Computed values

Au2Cl4Pb (space group P-1) by HSE → volume 31 Å³/atom
CrF6FeLi (space group P42nm) by r²SCAN+U (remark: the magnetic order is undecided) → largest atomic moment 3.47 μB, magnetisation 0.12 T, lead of parallel spins over the best other order -10 meV per magnetic atom
Cr2MnNiO6 (space group R3) by r²SCAN+U → bulk modulus 224 GPa
VCl2·2H2O (space group P21) by r²SCAN+rVV10 → largest atomic moment 2.18 μB, magnetisation 0.00 T, lead of parallel spins over the best other order -142 meV per magnetic atom